DFT results

According to AM05, Y3LaO6 (space group P3m1) has a direction-averaged hole mass m_h (harmonic mean) of 1.098 m_e.

At the PBEsol+D3(BJ) level, Cu2InGaO4 (space group P2/m) (-3% uniaxial strain along [100], other dimensions held) (remark: doubtful) shows a direction-averaged hole mass m_h (harmonic mean) of 1.007 m_e.

At the DFT (LDA) level, BiNaO3 (space group R3c) (remark: doubtful) shows a direction-averaged hole mass m_h (harmonic mean) of 6.250 m_e.

According to DFT (LDA), GeC5 (space group P3m1) ((0001) plane strained biaxially by +2.4%, remaining dimensions unchanged) has a direction-averaged hole mass m_h (harmonic mean) of 0.450 m_e, a total energy per atom referenced to zero strain of 19.90 meV/atom and a mean in-plane stress σ_∥ (positive = tensile) of 17.03 GPa.

At the DFT-PBE level, CaMg2PBi (space group P3m1) ((11-20) plane strained biaxially by +3.6%, remaining dimensions unchanged) shows a direction-averaged hole mass m_h (harmonic mean) of 0.176 m_e.

According to vdW-DF-cx, SiGe5N8 (space group Pm) (+0.75% shear strain between [010] and [001]) (remark: doubtful) has a direction-averaged hole mass m_h (harmonic mean) of 8.359 m_e.

At the DFT-r2SCAN level, ZnMg3Se4 (space group Cmmm) (remark: doubtful) shows a direction-averaged hole mass m_h (harmonic mean) of 0.599 m_e.

According to GLLB-SC, trigonal Se (uniaxial strain ∥ [11-20]: -2.25%, transverse dimensions constant) (remark: doubtful) has a direction-averaged hole mass m_h (harmonic mean) of 0.378 m_e. In the lab, unstrained Se (trigonal, P3121) shows a hole mass of 1.4 m_e (density-of-states).

According to DFT-PBE, LiNO3 (space group R3m) (remark: doubtful) has a direction-averaged hole mass m_h (harmonic mean) of 2.380 m_e.

According to DFT-PBEsol, ZnMg3O4 (space group Pm-3m) (shear strain of +1.5% between the [001] and [110] directions) (remark: doubtful) has a direction-averaged hole mass m_h (harmonic mean) of 0.941 m_e.

According to DFT-PBEsol, SnAl2CaO6 (space group R32) (P = 5 GPa) (remark: doubtful) has a direction-averaged hole mass m_h (harmonic mean) of 1.899 m_e.

At the DFT-PBE level, Ti2SnPb3O9 (space group P4mm) shows a direction-averaged hole mass m_h (harmonic mean) of 0.709 m_e.

At the r²SCAN+rVV10 level, Sn2S3Se (space group Cm) (P = 3 GPa) shows a direction-averaged hole mass m_h (harmonic mean) of 0.970 m_e.

At the DFT-r2SCAN level, a sheet of PtTe2 (uniaxially strained by +2.25% along a shortest lattice vector, transverse dimensions unchanged) shows a direction-averaged hole mass m_h (harmonic mean) of 0.468 m_e, a total energy per atom referenced to zero strain of 4.813 meV/atom and a uniaxial stress (tension positive) of 1.642 N/m.

According to DFT-PBEsol, ZnHgS2 (space group P63mc) (shear strain of +4.5% between the [1-100] and [0001] directions) has a direction-averaged hole mass m_h (harmonic mean) of 0.165 m_e, a total energy per atom referenced to zero strain of 2.904 meV/atom and a shear stress of 0.936 GPa.

At the GLLB-SC level, SiO2 (space group C2221) (-1.5% biaxial strain in the (100) plane) (remark: doubtful) shows a direction-averaged hole mass m_h (harmonic mean) of 3.439 m_e.

At the AM05 level, TaNbO5 (space group Pmc21) (-0.75% uniaxial strain along [010]) (remark: doubtful) shows a direction-averaged hole mass m_h (harmonic mean) of 4.707 m_e.

At the rev-vdW-DF2 level, Sn3GeSe4 (space group Pm) shows a direction-averaged hole mass m_h (harmonic mean) of 0.242 m_e.

At the DFT-PBE level, Ba2CaCl6 (space group I4/mmm) shows a direction-averaged hole mass m_h (harmonic mean) of 2.098 m_e.

At the DFT-r2SCAN level, TaBiPb2O6 (space group Fm-3m) shows a direction-averaged hole mass m_h (harmonic mean) of 0.334 m_e.

At the GFN1-xTB (tight binding) level, Mo4S5Se3 (space group Pm) (-0.8% (001) biaxial strain) (remark: doubtful) shows a direction-averaged hole mass m_h (harmonic mean) of 1.896 m_e.

At the DFT-PBEsol level, Ga4PAs2Sb (space group Pmm2) (remark: doubtful: the gap is so narrow that the bands may be inverted) shows a direction-averaged hole mass m_h (harmonic mean) of 0.057 m_e.

According to DFT-PBEsol, VInSr2O6 (space group Fm-3m) (shear strain of +1.5% between the [110] and [001] directions) has a direction-averaged hole mass m_h (harmonic mean) of 1.171 m_e, a total energy per atom referenced to zero strain of 0.577 meV/atom and a shear stress of 0.971 GPa.

At the DFT (LDA) level, Li8GeO6 (space group P63cm) (uniaxial [1-100] strain of +3%) shows a direction-averaged hole mass m_h (harmonic mean) of 2.213 m_e, a total energy per atom referenced to zero strain of 3.143 meV/atom and a σ_uniaxial (tensile > 0) of 3.784 GPa.

At the DFT-PBEsol level, Zr3HfS8 (space group C2/c) shows a direction-averaged hole mass m_h (harmonic mean) of 0.306 m_e.

At the DFT-PBEsol level, Ti2N2O (space group Cmc21) (remark: doubtful) shows a direction-averaged hole mass m_h (harmonic mean) of 1.786 m_e.

At the DFT-r2SCAN level, GaSr3PO7 (space group P63mc) (remark: doubtful) shows a direction-averaged hole mass m_h (harmonic mean) of 6.995 m_e.

According to DFT (LDA), PbGeF8 (space group C2/m) (remark: doubtful) has a direction-averaged hole mass m_h (harmonic mean) of 6.195 m_e.

According to DFT-PBE, BaHgO2 (space group R-3m) (+1.6% uniaxial strain along [1-100]) (remark: doubtful) has a direction-averaged hole mass m_h (harmonic mean) of 1.348 m_e.

According to revPBE, Hf4S7Se (space group P3m1) has a direction-averaged hole mass m_h (harmonic mean) of 0.667 m_e.

According to rev-vdW-DF2, Sc2Ge2S5 (space group P-3m1) has a direction-averaged hole mass m_h (harmonic mean) of 0.552 m_e.

According to PBE+U, Ti2La2O7 (space group Cmc21) (-2.25% (001) biaxial strain) has a direction-averaged hole mass m_h (harmonic mean) of 2.805 m_e.